Calculated properties

PBE0-D3(BJ)//ωB97X-D3(BJ) predicts that the protonolysis reaction SiBr(OH)₃(g) + H₂O(g) → Si(OH)₄(g) + HBr(g) (remark: the same calculation in ωB97M-V missed its lab check on activation energies) has an enthalpy of activation at 298 K (singlet pathway, from separated reactants) of 42.8 kJ/mol.
ωB97M-V//ωB97X-D3(BJ) predicts that the gas-phase reaction MoOF₄ + CH₃CH(CH₃)OH → MoO(CH₃CH(CH₃)O)F₃ + HF (remark: this method missed its lab check on activation energies) has an enthalpy of activation at 298 K (singlet pathway, from separated reactants) of -1.1 kJ/mol.
ωB97M-V//ωB97X-D3(BJ) gives the protonolysis reaction RhF₅I(g) + HI(g) → RhF₄I₂(g) + HF(g) (remark: this method missed its lab check on activation energies; spin-contaminated; a ground state's spin is unsure; a far lower saddle may exist) a ΔH_act at 298 K (quartet PES, separated reactants as zero) of -107.5 kJ/mol.
ωB97M-V//ωB97X-D3(BJ) predicts that gas-phase PH₃ activation by RhCl₃ through oxidative addition to yield RhH(PH₂)Cl₃ (remark: this method missed its lab check on activation energies; a ground state's spin is unsure; spin-contaminated; a lower saddle may exist) has an enthalpy of activation at 298 K (singlet pathway, from separated reactants) of -14.6 kJ/mol.
PW6B95-D3(BJ)//ωB97X-D3(BJ) predicts that the ligand redistribution SiH₂I₂(g) + SiCl(CH₃)₃(g) → SiH₂ClI(g) + SiI(CH₃)₃(g) (remark: not checked against measurements) has an enthalpy of activation at 298 K (singlet pathway, from separated reactants) of 156.4 kJ/mol.
PBE0-D3(BJ)//ωB97X-D3(BJ) gives the gas-phase abstraction ScCp2Cl + SiH3 → ScCp2 + SiH3Cl (remark: the same calculation in ωB97M-V missed its lab check on activation energies; the saddle lies below the separated products) an activation enthalpy at 298 K relative to the separated reactants on the doublet surface of -33.7 kJ/mol.
CCSD(T)//ωB97X-D3(BJ) gives the protonolysis reaction GeH₄(g) + CH₃CH₂OH(g) → GeH₃OCH₂CH₃(g) + H₂(g) (remark: the same calculation in ωB97M-V missed its lab check on activation energies; its basis overbinds saddles with such heavy atoms, so the barrier is probably too low) an enthalpy of activation at 298 K (singlet pathway, from separated reactants) of 181.3 kJ/mol.
ωB97M-V//ωB97X-D3(BJ) predicts that the gas-phase protolysis HfI4 + CH3CH2OH → Hf(CH3CH2O)I3 + HI (remark: this method missed its lab check on activation energies) has an enthalpy of activation at 298 K (singlet pathway, from separated reactants) of -5.4 kJ/mol.
PW6B95-D3(BJ)//ωB97X-D3(BJ) gives the protonolysis reaction SiH₂IOCH₃(g) + CH₃OH(g) → SiH₂(OCH₃)₂(g) + HI(g) (remark: the same calculation in ωB97M-V missed its lab check on activation energies) an enthalpy of activation at 298 K (singlet pathway, from separated reactants) of 35.1 kJ/mol.
PBE0-D3(BJ)//ωB97X-D3(BJ) gives the gas-phase protolysis Rh(NH2)F5 + NH3 → Rh(NH2)2F4 + HF (remark: the same calculation in ωB97M-V missed its lab check on activation energies; spin-contaminated) an activation enthalpy at 298 K relative to the separated reactants on the doublet surface of -11.1 kJ/mol.
PBE0-D3(BJ)//ωB97X-D3(BJ) gives the gas-phase protolysis Rh(C2H4)2(acac) + HBr → Rh(C2H4)2Br + Hacac (Hacac: acetylacetone (enol), acac: acetylacetonate) (remark: the same calculation in ωB97M-V missed its lab check on activation energies; the saddle lies below the separated products) an enthalpy of activation at 298 K (singlet pathway, from separated reactants) of 6.4 kJ/mol.
PBE0-D3(BJ)//ωB97X-D3(BJ) gives the ligand redistribution WOF₄(g) + SiH(CH₃)₃(g) → WH(O)F₃(g) + SiF(CH₃)₃(g) (remark: not checked against measurements) an enthalpy of activation at 298 K (singlet pathway, from separated reactants) of 54.7 kJ/mol.